First-principles data

Task: estimate the MACE-MPA-0 (machine-learned potential) result for Si2PN3 [P21, #4] (remark: without LO-TO splitting).
Answer: highest zone-center phonon frequency 569 cm⁻¹

Q: What does EAM (force field) give for CoAgCu3 [R3m, #160] (remark: without LO-TO splitting)?
A: The highest zone-center phonon frequency is 271 cm⁻¹.

Q: What does r2SCAN meta-GGA give for Cs2LiNF6 [Fm-3m, #225] (at a pressure of 6 GPa) (remark: without LO-TO splitting)?
A: The highest zone-center phonon frequency is 466 cm⁻¹.

Q: What does MACE-MPA-0 (machine-learned potential) give for NaRuO3 [R-3m, #166] (remark: without LO-TO splitting)?
A: The highest zone-center phonon frequency is 563 cm⁻¹.

Task: estimate the DFT (PBEsol) result for CdZn5S4Te2 [R3] (remark: without LO-TO splitting).
Answer: highest zone-center phonon frequency 315 cm⁻¹

Q: What does N12 give for Ag2HgSnSe3Te [Cm, #8] (remark: without LO-TO splitting)?
A: The highest zone-center phonon frequency is 216 cm⁻¹.

Task: estimate the PET-OMAD-S (machine-learned potential) result for Ti2GaSi [P63/mmc, #194] (remark: without LO-TO splitting).
Answer: highest zone-center phonon frequency 444 cm⁻¹

Task: estimate the PET-OMat-S (machine-learned potential) result for IrRhGe4 [P4/mmm, #123] (remark: without LO-TO splitting).
Answer: highest zone-center phonon frequency 203 cm⁻¹